Simulation summary

An O atom (bonded to 4 Zn; 2.90 Å from the defect) at an O vacancy with one H 2.6 Å away (charge -1; as H on metal; the missing O was bonded to 4 Zn; the metals nearest to the vacant site are Zn at 1.5 Å, Zn at 1.6 Å, Zn at 1.8 Å, Zn at 2.1 Å and Zn at 3.5 Å) in amorphous Ga-Zn mixed oxide with a molar Ga-to-Zn ratio of 1:2 was studied in LAK on r2SCAN geometries (remark: such values missed their lab check; a learned potential made the glass; metals trap two of the electrons, and in HSE06 such forms are almost never as stable as charge +1), where its ¹⁷O quadrupole coupling constant (C_Q) equals 1.75 MHz.
An O atom (bonded to 3 In and 1 Ga; 2.96 Å from the defect) at an O vacancy (charge 0; the missing O was bonded to 2 In and 1 Ga; nearest metals In at 1.7 Å, Ga at 1.9 Å, In at 2.4 Å, In at 3.4 Å and In at 3.4 Å) in amorphous In-Ga mixed oxide with a molar In-to-Ga ratio of 2:1 was studied in r2SCAN (remark: such values missed their lab check; a learned potential made the glass; it may ionize in a larger cell), where its ¹⁷O quadrupole coupling constant (C_Q) equals 2.33 MHz and its asymmetry parameter of the nuclear quadrupole interaction equals 0.33.